Calculated properties

- InGaZnO4 (amorphous, low density, 5.53 g/cm³), Ga atom (bonded to 4 O; 3.96 Å from the defect) at interstitial H (charge +1; as a hydroxyl; nearest metals In at 2.7 Å, In at 2.7 Å, Ga at 2.9 Å, In at 3.6 Å and Ga at 4.0 Å): HSE06 on r²SCAN geometries (remark: such values missed their lab check; a learned potential made the glass; the sign means little, as η is near 1) quadrupole coupling C_Q of ⁷¹Ga 18.8 MHz